Computed values

Al₁₉Ti₃Zr₂Sc₄ (space group Pmmm) was studied in r2SCAN (remark: the magnetic order is undecided), where its largest atomic moment equals 0.51 μB, its magnetisation equals 0.02 T, its size of the spin polarisation at Fermi level equals 5 % and its lead of parallel spins over the best other order equals -6 meV per magnetic atom.
Within HSE06, V₅MnNa₁₈Cl₃₆ (space group P-1) (remark: the magnetic order is undecided) is found to have a largest atomic moment of 3.73 μB, a magnetisation of 0.10 T and a lead of parallel spins over the best other order of 0.0 meV per magnetic atom.